According to PBEsol, ordered ZnAl0.5Ga0.5PO [Pc] has a bulk elastic modulus of 98 GPa.
According to PBEsol, NaSr2InI4Br2 [P1] has a reciprocal of the direction-averaged inverse hole effective mass of 3.184 mₑ, a G_VRH of 4.47 GPa, a Hill-averaged Young's modulus of 12.31 GPa, a maximum phonon frequency at Γ (simulation cell) of 156.9 cm⁻¹, an energy relative to the composition-weighted average of NaSr2InBr6 and NaSr2InI6 in their R3 forms of 6.600 meV atom⁻¹ and a ν_VRH of 0.377.